At the r2SCAN+rVV10 shifted to the HSE06 gap level, rhombohedral CsAlH (R-3m, no. 166) shows a n(0) of 3.82, an ε∞ of 14.6, a refractive index at 589 nm of 2.63, a long-wavelength birefringence of 1.804, a double refraction for 589 nm light of 0.107 and a direct optical absorption onset E_onset at 1 μm⁻¹ of 0.42 eV.